Computed values

compound  symmetry  case  functional  substitutional energy [eV]
Ag2In5  I4/mmm  Al substituting for In (site 2 of 3), 1 in 25  PET-MAD-S 1.6 (machine-learned potential)  0.32